Simulation summary

Q: What does HSE06@PBE give for vacancy-ordered double perovskite Cs2SnCl6 (#225)?
A: The calculated minimum direct band gap is 4.029 eV.
As measured, Cs2SnCl6 (Fm-3m) has a band gap of 3.9 eV (vacancy-ordered double perovskite).

Q: What does rev-vdW-DF2 give for WTiMo2Se8 (#6)?
A: The mean atomic volume is 21.6 Å3/atom.

Q: What does LAK give for SiZr2NbO8 (P-4m2)?
A: The density of states within about 0.4 eV of the Fermi energy is 0.223 states/eV per atom.

Task: estimate the HSE06@PBE result for an ultrathin sheet of InTeI (uniaxial ε = +0.75% along the shortest lattice translation).
Answer: calculated minimum direct band gap 2.718 eV